Computed values

amorphous SiO2 with 4.1 OH per nm², band of the bend of OH bonded to Si (the highest in wavenumber of 4 such; one mode per cell) at the reacting site before the step O-H* + HfCl4 → O-HfCl3* + HCl, 1.5 nm² cell; PBEsol (remark: not checked against measurements; one small patch, and a learned potential made the glass; rough, from few k-points); infrared intensity per cell, sum of the two in-plane polarizations: 180 km/mol
(110)-oriented silicon with hydrogen surface termination outside the reaction site, band of the twist of SiH2 bonded to Ge and Si (mixed with the rock of SiH3 bonded to Si; one mode per cell) at the reacting site after the step Si2H6(g) → Si2H5* + H* (at two bonded surface atoms (bare Ge and bare Ge)), cell area 1.3 nm²; PBEsol (remark: not checked against measurements; the product may have lower forms; rough, from few k-points); infrared intensity per cell, sum of the two in-plane polarizations: 5.0 km/mol